pseudobrookite-type TiAl2O5 by WC => calculated band gap 3.02 eV